Task: estimate the HSE06 hybrid DFT result for MgZrCuAg (space group F-43m) (remark: without LO-TO splitting).
Answer: highest optical phonon frequency at Γ 249 cm^-1

Q: What does GFN1-xTB (tight binding) give for SnGeSi6 (space group P-42m) (-2.4% biaxial strain in the (001) plane) (remark: without LO-TO splitting)?
A: The highest optical phonon frequency at Γ is 462 cm^-1.

Q: What does Stillinger-Weber (force field) give for Cd5SSeTe3 (space group R3m) (remark: without LO-TO splitting)?
A: The highest optical phonon frequency at Γ is 338 cm^-1.

Q: What does HSE06 hybrid DFT give for NbZrMo4 (space group F-43m) (remark: without LO-TO splitting)?
A: The highest optical phonon frequency at Γ is 351 cm^-1.